DFT results

Compound & Symmetry & Case & Theory & Remark & Result \\
\hline
one H2O molecule on free-standing pristine monolayer InSe & - & in its well within the opening & r2SCAN+rVV10 & an electronic state is unsure & centre-of-mass distance to the sheet's mid-plane 0.01 Å; acute angle between the line from the molecule's O to the mean of its H and the sheet's normal 88 degrees; Bader net charge Q_mol on the molecule -0.18 e; d_min(H_mol–Se_sheet) 2.29 Å; d_min(O_mol–In_sheet) 2.77 Å; d_min(H_mol–In_sheet) 2.44 Å \\
Mo monomer at an A step (square microfacet) on Ru(0001) & - & - & GGA-PBEsol & the same calculation in r2SCAN+rVV10 missed its lab check on barriers & energy barrier for adatom hops across the upper terrace 0.587 eV; step-down diffusion barrier via the hopping mechanism, relative to the upper-edge site 1.107 eV; ESB for a descending hop (descent transition state relative to terrace transition state) 0.801 eV; step-edge exchange barrier for downward transport, referenced to the adatom at the upper edge 0.405 eV; Schwoebel barrier for exchange at the step edge (descent saddle less terrace saddle) 0.099 eV \\
La-doped tetragonal (P42/nmc) Hf0.5Zr0.5O2 with La on 6.25% of cation sites and compensating vacancies on 1.56% of O sites & - & in-plane cell vectors of the polar phase's (001) plane scaled by -2% biaxial strain, own orientation of lowest energy, one special quasi-random Hf15Zr15La2O63 cell & r2SCAN+rVV10 & - & mean atomic charge of La from Bader analysis 2.14 e; mean atomic charge of Hf from Bader analysis 2.73 e; mean atomic charge of Zr from Bader analysis 2.69 e; mean atomic charge of O from Bader analysis -1.36 e \\
the gas-phase ligand exchange AlCl3 + Si2H6 → AlHCl2 + SiH3SiH2Cl & - & - & ωB97M-V//ωB97X-D3(BJ) & not checked against measurements & molar reaction enthalpy ΔrH at T = 298 K 58.5 kJ/mol; molar Gibbs energy change on reaction at 100 °C and a pressure of 1 bar 50.1 kJ/mol; molar Gibbs energy change on reaction at 200 °C and a pressure of 1 bar 47.9 kJ/mol; molar Gibbs energy change on reaction at 300 °C and a pressure of 1 bar 45.8 kJ/mol; molar Gibbs energy change on reaction at 400 °C and a pressure of 1 bar 43.7 kJ/mol \\
SiCl2SiCl3* → SiCl3* + SiCl2* on the Si-terminated TiSi(210) surface (b < c < a) & - & - & r2SCAN+rVV10//rev-vdW-DF2 & not checked against measurements & surface reaction energy ΔE, each adsorbate in its own cell -0.41 eV \\
bare C54-TiSi2(001) & - & reaction Hf(NMe2)4 → C8H23HfN4* + H* (by C-H scission; Hf(NMe2)4 = tetrakis(dimethylamido)hafnium) at a full inhibitor layer of butanal (bound by butanal → C4H7O* + H*; 3.8 per nm²), 1.57 nm² cell, gas at 10 Pa & transition-state theory on r2SCAN+rVV10 & not checked against measurements; a product has no bond to the surface, and might desorb; an unconfirmed saddle; assumes that the H is carried off; the inhibitors move aside, over an unknown barrier; the slab has a lower form; with estimated vibrations & log10 of the net rate per site in s⁻¹ at 150 °C, ignoring competing reactions -8.5; log10 of the net rate per site in s⁻¹ at 250 °C, ignoring competing reactions -8.3; log10 of the net rate per site in s⁻¹ at 350 °C, ignoring competing reactions -8.1 \\
unsupported 6-cation-layer slab model of the (100) surface of cubic fluorite CeO2 (Fm-3m) & - & 4 H2O adsorbed on each surface per 29 Å² cell & r2SCAN+rVV10 & not checked against measurements; some molecules are loosely bound and turn easily; sensitive to the arrangement of H & size of the vacuum-level shift from one face to the other 0.00 eV; Δ(E_vac − E_VBM) relative to the bare film (bulk VBM, mean of the two faces) -0.26 eV \\
pair of neutral Cl and K atoms in vacuum & - & energetically most favorable electronic state identified & scalar-relativistic r2SCAN & - & E(next) − E(lowest) for the electron configurations found at R = 0.15 Å 0.59 eV; E(next) − E(lowest) for the electron configurations found at R = 0.2 Å 0.44 eV; E(next) − E(lowest) for the electron configurations found at R = 0.25 Å 0.37 eV; E(next) − E(lowest) for the electron configurations found at R = 0.3 Å 0.51 eV; E(next) − E(lowest) for the electron configurations found at R = 0.35 Å 0.08 eV; E(next) − E(lowest) for the electron configurations found at R = 0.4 Å 0.95 eV \\
*SiHI3 → *SiI3 + *H on NiSi2(111) (Si-terminated) & - & - & harmonic transition-state theory on RPBE//rev-vdW-DF2 & the reactant is unbound in this method, so this means little & log10 k_fwd (s⁻¹) at 200 °C 10.3; log10 k_fwd (s⁻¹) at 300 °C 10.8; log10 k_fwd (s⁻¹) at 400 °C 11.1 \\
gaseous NiOCl & - & name: chlorooxonickel & binary-encounter-Bethe (BEB) theory on Hartree-Fock orbitals with an ωB97M-V threshold & not checked against measurements; its ionization threshold is unsure; Hartree-Fock's electronic state may differ from DFT's & maximum total electron-impact ionization cross section 7.11 Å²; incident electron energy at maximum ionization cross section 84 eV \\
unsupported (0001) nanosheet of 10 cation layers taken from the wurtzite polymorph of ZnO (P6_3mc) & - & clean surface & r2SCAN+rVV10 & not checked against measurements; the relaxation didn't fully converge & d_1,2 (cation layers numbered from the P+ surface) 2.534 Å; d_2,3 (cation layers numbered from the P+ surface) 2.567 Å; d_3,4 (cation layers numbered from the P+ surface) 2.561 Å; d_4,5 (cation layers numbered from the P+ surface) 2.560 Å; d_5,6 (cation layers numbered from the P+ surface) 2.571 Å; d_6,7 (cation layers numbered from the P+ surface) 2.570 Å \\
adsorbed SiBr(CH3)3 on W(110) & - & - & r2SCAN+rVV10//rev-vdW-DF2 & the same calculation in rev-vdW-DF2 missed its lab check on binding energies & Gibbs free energy change on adsorption (harmonic) at 200 °C and 10 Pa 0.31 eV; Gibbs free energy change on adsorption (harmonic) at 300 °C and 10 Pa 0.55 eV; Gibbs free energy change on adsorption (harmonic) at 400 °C and 10 Pa 0.78 eV \\
aqueous conversion of [CeF3(OH)]⁻ (tetrahedral, doublet) to [CeF3(OH)(H2O)]⁻ (trigonal bipyramidal, doublet) & - & balanced with H2O(l) & LC-ωPBE-D3(BJ)/SMD//B3LYP-D4 with no outer waters & not checked against measurements & ΔG°(25 °C) 7.2 kJ/mol \\
the gas-phase ligand exchange CuCl + BH3 → CuH + BH2Cl & - & - & ωB97X-D3(BJ) & - & R_Cu–Cl (reacting bond in reactant 1) 2.08 Å; Cu–Cl Mayer bond order in the first reactant (reacting bond) 0.94; Hirshfeld partial charge on the Cu atom of the first reactant 0.42 e; R_B–H (reacting bond in reactant 2) 1.20 Å; B–H Mayer bond order in the second reactant (reacting bond) 0.98; Hirshfeld charge on B in the second reactant 0.18 e \\
a-SiO2 with a low mass density & - & one Ar atom, one amorphous cell, at its Si8O8 ring bottleneck, nearest atom 2.74 Å from the center in the gas-free matrix, minimum penetrant–matrix distance Ar–O 2.90 Å & r2SCAN+rVV10 & the glass is a bond-switching model & hop length 5.2 Å; Δr_max of the glass atoms (initial to final state of the jump) 0.0 Å; migration energy Em for that individual jump from its shallower side, computed with coarser settings 0.26 eV; saddle-point energy of that single hop relative to its lower-energy endpoint (lower-precision settings) 0.27 eV \\
a 5-layer stack of MoS2 in AbA BcB CaC AcA CaC stacking & - & sites lettered from the bottom, anions in capitals & LDA & not checked against measurements & ⟨φ⟩_2 − ⟨φ⟩_1 (layer averages of the electrostatic potential at the atoms, numbered from the lowest layer) -68.5 mV; ⟨φ⟩_3 − ⟨φ⟩_2 (layer averages of the electrostatic potential at the atoms, numbered from the lowest layer) -83.8 mV; ⟨φ⟩_4 − ⟨φ⟩_3 (layer averages of the electrostatic potential at the atoms, numbered from the lowest layer) -2.6 mV; ⟨φ⟩_5 − ⟨φ⟩_4 (layer averages of the electrostatic potential at the atoms, numbered from the lowest layer) -13.0 mV \\
gaseous ZrHF & - & name: fluorohydridozirconium & ωB97M-V//ωB97X-D3(BJ) & - & ΔE for cation relaxation from the neutral equilibrium structure -0.12 eV; energy of the optimised anion relative to the vertically formed anion -0.02 eV \\
pair of neutral Re and Pt atoms in vacuum & - & lowest-energy electronic solution found, vs. two non-interacting atoms & scalar-relativistic PBE0 & not checked against measurements & interatomic potential energy U(r) at r = 0.45 Å 7682.1 eV; interatomic potential energy U(r) at r = 0.5 Å 5380.8 eV; interatomic potential energy U(r) at r = 0.6 Å 2731.6 eV; interatomic potential energy U(r) at r = 0.7 Å 1499.6 eV; interatomic potential energy U(r) at r = 0.8 Å 858.6 eV; interatomic potential energy U(r) at r = 0.9 Å 505.3 eV \\
a-In-Ga-O (cation ratio In:Ga = 1:2) & - & Ga atom (bonded to 6 O; 3.54 Å from the defect) at interstitial H (charge +1; as a hydroxyl; nearest metals Ga at 2.5 Å, Ga at 2.5 Å, Ga at 2.7 Å, Ga at 3.3 Å and Ga at 3.5 Å) & HSE06 on r2SCAN geometries & such values missed their lab check; a learned potential made the glass & NQCC C_Q for Ga-71 -17.8 MHz \\
amorphous In-Ga-Zn-O (In:Ga:Zn = 2:1:2) & - & In atom (with a share of the trapped electrons; neighbours O at 2.11, 2.12, 2.14 and 2.31 Å; nearest metal Ga at 2.75 Å; 1.92 Å from the defect) at an O vacancy (charge 0; the missing O was bonded to 3 In and 1 Ga; nearest metals Ga at 1.6 Å, In at 1.9 Å, In at 2.4 Å, In at 2.4 Å and Ga at 3.5 Å) & r²SCAN & a learned potential made the glass & s-electron gain inside the atomic sphere vs. the same atom with no defect 0.05 \\
wurtzite AlN alloyed with Be and Hf at 4.17% and 4.17% of the cation sites, respectively & - & zero external stress, random alloy modelled by one Al44Be2Hf2N48 SQS, no domain walls & HSE & the same calculation in r2SCAN+rVV10 missed its lab check & d33 6.5 pm/V; d31 -2.5 pm/V; d15 -2.5 pm/V; thin-film piezoelectric coefficient d33,f along c, substrate-clamped 4.77 pm/V \\
clean (2×4)-reconstructed (001) surface of InP with mixed dimers & - & reaction InCH3(g) → InCH3* (adsorption of a growth species), lateral cell area of 2.77 nm² & ωB97M-V//r2SCAN+rVV10 & not checked against measurements; includes a rearrangement of the surface & ΔE_ads (negative when energetically favorable) -1.55 eV \\
hexagonal germanium dioxide & - & aluminum interstitial, at the chemical-potential limit giving the lowest formation energy, Δμ(Al) = -4.44 eV (elemental reference) & r2SCAN with HSE06 band edges & a lower state may be missing; not checked against measurements & energy of formation for net charge +2 with the electron chemical potential at the VBM -3.24 eV; energy of formation for net charge +1 with the electron chemical potential at the VBM -0.62 eV \\
aqueous conversion of [Cu(C2H7NO)(H2O)2]⁺ (T-shaped, singlet, ligand bound by 1 amine N, protonated at alcohol O) to [Cu(C2H7NO)(H2O)]⁺ (T-shaped, singlet, ligand bound by 1 alcohol OH and 1 amine N, protonated at coordinated alcohol O) & - & balanced by liquid water; ligand, in any protonation state: ethanolamine & ωB97M-V/SMD//B3LYP-D4 with no outer waters & not checked against measurements & ΔG°(25 °C) -11.4 kJ/mol \\
gaseous Rh(CO)3(NO)⁺ & - & doublet, cation of: tricarbonyl(nitrosyl)rhodium & ωB97X-D3(BJ) & - & max Hirshfeld ρ_spin on one CO ligand 0.02; Hirshfeld spin population on the nitrosyl ligand 0.87 \\
non-crystalline InGaZnO4 & - & O atom (bonded to 1 In and 2 Ga at 1.84 to 2.24 Å), quenched, defect-free, sample ID 3 & LAK on r2SCAN geometries & such values missed their lab check; a learned potential made the glass & nuclear quadrupole coupling constant C_Q of ¹⁷O 3.79 MHz \\
the reaction Mo(C2H5)I3* + H* → MoI3* + C2H6* on Mo(110) & - & - & r2SCAN+rVV10//rev-vdW-DF2 & the same calculation in rev-vdW-DF2 missed its lab check; further bonds break past the saddle & barrier height from the separately adsorbed reactants 0.94 eV \\
regular Si-O bond near the interface of SiO2 on the polar faces of 4H-SiC & - & 0.1 Å into the amorphous SiO2 from interface 1, the Si face, (0001), of 4H-SiC against SiO2, total charge 0, reaction: Si-O + H2O → Si-OH + H-O & r2SCAN + transition-state theory with a kT/h prefactor & one path at one site in one model; the bonds that change differ from those named; more than one step, with one saddle converged; not checked against measurements & log10 of the ZPE-corrected forward rate constant in s⁻¹ at 125 °C -53.7; log10 of the ZPE-corrected forward rate constant in s⁻¹ at 400 °C -26.2; log10 of the backward rate constant in s⁻¹, including ZPE correction, at 125 °C 10.5; log10 of the backward rate constant in s⁻¹, including ZPE correction, at 400 °C 11.7 \\
glassy Al2O3 & - & reaction Al-O + NH3 → Al-NH2 + H-O of one molecule with one Al-O bond, scission of a representative 1.82 Å bond, with 5 O around the attacked aluminum and 3 Al around the leaving oxygen, whose other bonds lie 118° and 132° from it & PBE0-D3(BJ) on r2SCAN+rVV10 geometries & not checked against measurements; a learned potential made the glass; other bonds change too; the search is unsure in glasses with a metal & relative energy ΔE of the reactant complex (free gas + empty glass = 0) 1.54 eV \\
gas-phase dissociation MgCl(OMe) → MgCl + OCH3 & - & - & B2GP-PLYP-D3(BJ)//ωB97X-D3(BJ) & not checked against measurements & bond dissociation energy at 0 K 4.03 eV \\
germanium (Ge) & P63/mmc, No. 194 & four-layer ABC-stacked (cubic) inclusion on (0001), two-interface total & r²SCAN & not checked against measurements & fault energy per unit area -165 mJ/m²; unrelaxed fault energy -159 mJ/m² \\
cubic diamond (carbon) & - & gadolinium on a lattice site & DD-RSH-CAM & - & nearest-neighbor Gd-C distance (charge state +2) 1.94 Å; Gd dopant offset from the lattice site at q = +2 0.33 Å; nearest-neighbor Gd-C distance (charge state +1) 1.94 Å; Gd dopant offset from the lattice site at q = +1 0.28 Å; nearest-neighbor Gd-C distance (charge state 0) 1.94 Å; Gd dopant offset from the lattice site at q = 0 0.30 Å \\